DFT results

| formula | system | functional | remark | zero-point energy correction to the co-adsorption energy of the two reactant molecules [eV] |
|---|---|---|---|---|
| amorphous SiO₂ with 4.1 × 10¹⁴ F atoms/cm² | etch step (*O)SiF3 + HF(g) + NH3(g) → *OH + NH3(g) + SiF4(g) (HF breaking the last Si-O back bond, with NH3 as the proton's relay; once the site has reacted with 1 HF), Si center with bond distances of 1.56, 1.57 and 1.57 Å to F and 1.61 Å to O before reaction, 1.61 Å bond cleaved, 1.45 nm² simulation cell | r2SCAN+rVV10 | a lower adsorbed state, with the proton already passed, may exist; one patch of a glass that a learned potential made; one site of one small amorphous model; the surface is metastable, as it has a lower form | 0.16 |